Calculated properties

We ran PBEsol on copper replacing nickel in Y<sub>2</sub>NiZn [Fm-3m] (25% Cu doping) and found that its DOS within ~0.4 eV of E<sub>F</sub> is 0.770 states/eV per atom.

When Ag<sub>3</sub>Sb [Pmmn] is calculated with AM05, the DOS within ~0.4 eV of E<sub>F</sub> is 0.242 states/eV per atom.

We ran r2SCAN+SOC on Sc<sub>4</sub>PSe<sub>2</sub>S [P2/m] and found that its DOS within ~0.4 eV of E<sub>F</sub> is 0.452 states/eV per atom.

When manganese replacing germanium in copper germanium selenide [Cm] (substituted fraction x = 1/5) is calculated with PBEsol, the DOS within ~0.4 eV of E<sub>F</sub> is 0.283 states/eV per atom, the electron spin polarization in an energy window around E<sub>F</sub> is 20.49 %, the net spin magnetisation per cell is 3.576 μ_B and the maximum site-projected spin moment is 3.627 μ_B.

When Y4SiAs2Se [I-4m2] is calculated with rev-vdW-DF2, the DOS within ~0.4 eV of E<sub>F</sub> is 0.206 states/eV per atom.

We ran r²SCAN on zinc replacing platinum (next to 4 Cu and 8 Pt) in Pt<sub>6</sub>CuSb [P4/mmm] (substituted fraction x = 1/24) and found that its DOS within ~0.4 eV of E<sub>F</sub> is 0.647 states/eV per atom.

When In<sub>2</sub>BiO<sub>5</sub> [C2/c] is calculated with PBEsol (remark: doubtful: the cell's symmetry or starting geometry may have kept it from a lower structure), the DOS within ~0.4 eV of E<sub>F</sub> is 0.263 states/eV per atom.

When Ir<sub>7</sub>NiSn<sub>3</sub>Ge [Cm] is calculated with PBEsol, the DOS within ~0.4 eV of E<sub>F</sub> is 0.615 states/eV per atom and the enthalpy of mixing ΔH<sub>mix</sub> from the C2/m end members Ir<sub>7</sub>NiGe<sub>4</sub> and Ir<sub>7</sub>NiSn<sub>4</sub> is 18.02 meV atom⁻¹.

When a 2D sheet of MnNb<sub>2</sub>S<sub>6</sub> is calculated with PBEsol, the DOS within ~0.4 eV of E<sub>F</sub> is 0.313 states/eV per atom, the electron spin polarization in an energy window around E<sub>F</sub> is -25.20 % and the maximum site-projected spin moment is 2.717 μ_B.

We ran r²SCAN on BaPd<sub>2</sub>Cd [Pmmn] and found that its DOS within ~0.4 eV of E<sub>F</sub> is 0.377 states/eV per atom.

We ran MS-B86bl on oxygen replacing fluorine in PtAgF<sub>6</sub> [P-31c] (8.33% O doping) and found that its DOS within ~0.4 eV of E<sub>F</sub> is 0.596 states/eV per atom.

We ran r2SCAN-L on zinc replacing silver in Au<sub>4</sub>Ag [I4/m] (25% Zn doping) and found that its DOS within ~0.4 eV of E<sub>F</sub> is 0.284 states/eV per atom.

We ran PBEsol on W<sub>2</sub>Al<sub>5</sub> [P4/mbm] and found that its DOS within ~0.4 eV of E<sub>F</sub> is 0.439 states/eV per atom.

We ran LDA on a neutral iridium-on-bismuth antisite defect in IrAgBi<sub>2</sub>O<sub>8</sub> [P2/m] (24-atom supercell) and found that its DOS within ~0.4 eV of E<sub>F</sub> is 0.528 states/eV per atom.

When Ti<sub>5</sub>InBi<sub>2</sub> [I4/mcm] is calculated with r2SCAN+SOC, the DOS within ~0.4 eV of E<sub>F</sub> is 0.918 states/eV per atom.

When phosphorus replacing carbon (next to 3 Hf and 3 Zr) in Hf<sub>4</sub>Zr<sub>3</sub>C<sub>2</sub>N<sub>5</sub> [Cm] (substituted fraction x = 1/6) is calculated with HSE06, the DOS within ~0.4 eV of E<sub>F</sub> is 0.250 states/eV per atom.